Q: What does EV93 give for a (010) slab of Ca2AlGeAs in P2_1/m (film 12.7 angstroms in thickness)?
A: The VBM depth below vacuum is 3.36 eV.